HSE06 gives a single Cl adatom on 4% biaxially tensile-strained freestanding monolayer 2H-MoS₂ (remark: not checked against measurements) a formation energy for charge state q = 0, with Cl₂ gas as the source of 0.74 eV. rev-vdW-DF2 predicts that the band of the antisymmetric S-O stretch of O bonded to Hf and S (one mode per cell) at the reacting site after the step OH* + MeSO3H → O3SMe* + H2O on (-111) facet of monoclinic HfO₂ hydroxylated to 2.3 terminal and 2.3 bridging OH sites per nm² (lateral cell size 1.3 nm²) (remark: the product may have lower forms) has a bond length averaged over the stretching bonds of 1.495 Å. HSE06 predicts that calcium incorporated on the gallium sublattice (Ca_Ga) in beta-gallium(III) oxide (#12) (charge +1, spin 1, on the Ga site with 6 O at a mean 2.00 Å, about C1 symmetry, nucleus: O with 2 Ga at 1.91 to 2.06 Å and 1 Ca at 2.31 Å, with the most spin) has a ¹⁷O HFC principal value Aii (lowest in magnitude) of 31.9 MHz, a ¹⁷O HFC principal value Aii (second largest in magnitude) of 33.2 MHz, a largest-magnitude principal value of the ¹⁷O hyperfine tensor of -153 MHz and a core-polarisation term of the isotropic ¹⁷O HFCC of 52.3 MHz. r2SCAN predicts that the arsenic-silicon pair (As_Ge–Si_Ge) in Ge (germanium) (at the measured lattice, charge +1, C3v symmetry, atom: the defect's Si, with 3 Ge and 1 As as neighbours) has an Einstein frequency along the stiffest axis (all other atoms fixed) of 351 cm⁻¹, an Einstein wavenumber along the intermediate principal axis (all other atoms fixed) of 351 cm⁻¹ and an Einstein wavenumber along the softest principal axis (all other atoms fixed) of 320 cm⁻¹. ωB97M-V/C-PCM//B3LYP-D4 predicts that the solution-phase oxidation by ClO⁻ of the Ge–Si linkage in GeH(SiH₃)₂–SiH₃ (a cluster mimicking SiGe, with water as solvent) (stepwise oxidative pathway, 1 M etchant, 3 added explicit waters) (remark: this method missed its lab check; only the oxidant's O transfer was searched, and its Cl transfer may be much faster; ωB97M-V's barriers for Ge and SiGe are far above those from measured etch rates) has an effective activation Gibbs energy at 25 °C (maximum rise above the lowest preceding minimum, reactants included) of 50.8 kJ mol⁻¹ and a base-10 logarithm of the per-bond Eyring rate in s⁻¹ at 25 °C and an etchant concentration of 1 mol L⁻¹ of 3.9. r2SCAN gives an O atom (bonded to 2 Ga and 1 Zn; 2.44 Å from the defect) at an O vacancy (charge +2; the missing O was bonded to 3 Ga; nearest metals Ga at 1.7 Å, Ga at 2.4 Å, Ga at 2.7 Å, Ga at 2.9 Å and Ga at 3.2 Å) in amorphous gallium zinc oxide with an atomic Ga:Zn ratio of 5:1 (remark: not checked against measurements; a learned potential made the glass; without the cell's charged background, about 0.2 eV higher per unit of positive charge; with the core hole its sign may differ) an initial-state oxygen 1s core-electron binding energy minus its mean value in the film without defects of 0.07 eV and an initial-state contribution to the O 1s binding energy shift, referenced to the same atom with no defect present of 0.35 eV. r2SCAN gives an O atom (bonded to 3 In; 2.54 Å from the defect) at an O vacancy with one H 2.5 Å away (charge -1; as H on metal; the missing O was bonded to 4 In; the metals nearest to the vacant site are In at 1.9 Å, In at 2.0 Å, In at 2.0 Å, In at 2.4 Å and In at 3.7 Å) in a-In–Ga–Zn–O with cation ratio In:Ga:Zn = 4:1:1 (remark: not checked against measurements; a learned potential made the glass; the structure isn't a minimum in HSE06; it may ionize in a larger cell; metals trap two of the electrons, and in HSE06 such forms are almost never as stable as charge +1; includes a lasting rearrangement of the glass; without the cell's charged background, about 0.2 eV higher per unit of positive charge; with the core hole its sign may differ) an initial-state oxygen 1s core-electron binding energy minus its mean value in the film without defects of -0.19 eV and an initial-state contribution to the O 1s binding energy shift, referenced to the same atom with no defect present of 0.27 eV. DD-PBE0 predicts that interstitial molecular O₂ in amorphous indium zinc oxide (In:Zn = 2:1) (at a site beside a void where it rests at charge 0 as a triplet O2 molecule, with O bonded to Zn at 2.45 Å, and O bonded to In at 2.59 Å, Fermi level at the conduction band minimum, against O2 gas) (remark: a learned potential made the glass; not checked against measurements, and a related check on crystals missed; without dispersion; one site in one model) has a formation energy at charge -2 of 0.60 eV. G0W0@ωB97X-D3(BJ)//ωB97X-D3(BJ) predicts that gaseous NH2Cl (name: chloroamine) (remark: not checked against measurements) has an IE of occupied level 6, numbered from the top with degenerate levels merged of 24.3 eV and an IE of occupied level 7, numbered from the top with degenerate levels merged of 29.6 eV. r2SCAN+rVV10 predicts that the etch step (*Ge)(*Si)(*SiH)Ge(OH) + H2O(g) → (*Si)(*SiH)Ge(OH)2 + *GeH (H2O breaking the Ge-Ge back bond) on (2×1)-reconstructed Si₀.₅Ge₀.₅(100) surface with each dimer atom terminated by one hydrogen atom (Ge site, starting neighbours O 1.81 Å, Si 2.40 Å, Si 2.47 Å, Ge 2.45 Å, the 2.45 Å bond breaks, 1.22 nm² surface cell) (remark: one random arrangement of the alloy) has a Δμ⊥ per cell (initial surface → TS, outward positive) of 0.18 e Å, a TS Hirshfeld charge (reacting O atom) of -0.20 e, a TS Hirshfeld charge (reacting H atom) of 0.03 e and an out-of-plane dipole change per cell with the reaction products still adsorbed (relative to the surface before reaction, positive outwards) of 0.03 e Å. HISS gives a threefold-coordinated Ge defect (bonded to three Ge) to which F is added, near the interface of GeO₂ on (001)-oriented Ge (located in Ge, interface 2 at a distance of 1.5 Å) (remark: one site in one model; the site was built around H, so may be tight; a lower structure may be missing; not checked against measurements) a passivation energy E_pass vs. molecular F₂ (EF = Ev + Eg/2 of Ge, exothermic if negative) of -3.83 eV and a reaction energy ΔE of defect + HF → passivated defect + 1/2 H₂ (Fermi level at Ge midgap, negative when exothermic) of -0.78 eV. HSE06 gives the carbon-yttrium pair (C_O–Y_Zr) in monoclinic zirconium dioxide (charge +2, spin 1/2, on the O site with 3 Zr at a mean 2.09 Å, about C1 symmetry, nucleus: O with 4 Zr at 2.13 to 2.32 Å, 2.59 Å from the atom with the most spin) a ¹⁷O HFC principal value Aii (lowest in magnitude) of -5.42 MHz, a ¹⁷O HFC principal value Aii (second largest in magnitude) of -5.63 MHz, a largest-magnitude principal value of the ¹⁷O hyperfine tensor of -12.3 MHz and a core-polarisation term of the isotropic ¹⁷O HFCC of 1.30 MHz.